DFT results

According to HSE06 on r²SCAN geometries, the 18 Ga atoms in a-InGaZnO (In:Ga:Zn = 1:1:2) (quenched sample no. 7, free of defects) (remark: such values missed their lab check; a learned potential made the glass) has a mean size of the quadrupole coupling C_Q of ⁷¹Ga (over all) of 16.5 MHz and a mean size of the quadrupole coupling C_Q of ⁷¹Ga (over the 17 bonded to 4 O) of 16.2 MHz.